Computed values

Crystal, Symmetry, Case, Method, Result, observed
SiO2, #10, -, r2SCAN+rVV10, density ρ 2.24 g/cm³; crystal binding energy relative to isolated atoms 6.52 eV per atom, SiO2 (phase not stated): cohesive energy 6.25 eV per atom (from heats of formation and atomization); SiO2 (γ-tridymite (orthorhombic)): density 2.26 g/cm³ (293 K)
BaCs2SiO4, #14, -, r2SCAN meta-GGA, density ρ 5.02 g/cm³; energy relative to competing phases -1 meV/atom; crystal binding energy relative to isolated atoms 5.06 eV per atom, -
eta-MgZn2, P63/mmc, -, r2SCAN meta-GGA, density ρ 5.36 g/cm³; energy relative to competing phases -21 meV/atom; crystal binding energy relative to isolated atoms 1.72 eV per atom; N(EF) 0.21 per eV per atom, "MgZn2 (η', distorted Ni2In (B8_2) type, P21/m): density 4.34 g/cm³ (density from lattice constants, precipitate in Al-Zn-Mg alloy, electron diffraction)"
CaHgTe2, C2/m, -, r2SCAN+rVV10, density ρ 6.14 g/cm³; energy relative to competing phases 132 meV/atom; crystal binding energy relative to isolated atoms 2.90 eV per atom, -
MgSr2O2Cl2, #139, -, r2SCAN+rVV10, density ρ 4.06 g/cm³; energy relative to competing phases 24 meV/atom; crystal binding energy relative to isolated atoms 4.98 eV per atom, -
Ti3V2Ge3, P63/mcm, -, r2SCAN meta-GGA, density ρ 6.35 g/cm³; crystal binding energy relative to isolated atoms 5.06 eV per atom; N(EF) 0.426 per eV per atom, -
RhRe, #51, -, r2SCAN meta-GGA, density ρ 17.08 g/cm³; energy relative to competing phases 26 meV/atom; crystal binding energy relative to isolated atoms 6.58 eV per atom; N(EF) 0.58 per eV per atom, -
PdMg6O8, #225, -, r2SCAN meta-GGA, density ρ 4.24 g/cm³; crystal binding energy relative to isolated atoms 4.99 eV per atom, -
WO3, #146, -, r2SCAN meta-GGA, density ρ 5.67 g/cm³; energy relative to competing phases 30 meV/atom; crystal binding energy relative to isolated atoms 6.41 eV per atom, "WO3 (P21/c): density 7.16 g/cm³ (crystalline, approximate), cohesive energy 2439.8 kJ/mol (enthalpy of atomisation at 298.15 K)"
Pt4KSi4, #97, -, r2SCAN meta-GGA, density ρ 9.36 g/cm³; energy relative to competing phases 200 meV/atom; crystal binding energy relative to isolated atoms 5.25 eV per atom; N(EF) 0.32 per eV per atom, "Pt4KSi4 (tetragonal, I4/mcm): density 9.34 g/cm³ (directly measured, not X-ray density)"
LaReO7C, #14, -, r2SCAN+rVV10, density ρ 4.81 g/cm³; energy relative to competing phases 6 meV/atom; crystal binding energy relative to isolated atoms 6.28 eV per atom, -
Co4ZrSi2, #136, -, r2SCAN meta-GGA, density ρ 7.19 g/cm³; crystal binding energy relative to isolated atoms 5.33 eV per atom; N(EF) 0.709 per eV per atom, -
AlZnCuNi, #216, -, r2SCAN meta-GGA, density ρ 7.35 g/cm³; energy relative to competing phases 67 meV/atom; crystal binding energy relative to isolated atoms 3.73 eV per atom; N(EF) 0.32 per eV per atom, -
Ga7Nb3Li2O2, #13, no spin, r2SCAN meta-GGA, density ρ 7.08 g/cm³; crystal binding energy relative to isolated atoms 4.23 eV per atom; N(EF) 0.263 per eV per atom, -
Al2InZnAsSe4, #1, -, r2SCAN+rVV10, density ρ 4.65 g/cm³; energy relative to competing phases 29 meV/atom; crystal binding energy relative to isolated atoms 3.66 eV per atom, -
KLaO4C, #187, -, DFT (PBEsol), density ρ 3.89 g/cm³; energy relative to competing phases 62 meV/atom, -